DFT results

Formula; Symmetry; Functional; Bulk modulus K [GPa]
AgAuCo2Sn4; C2/m, no. 12; PBEsol; 111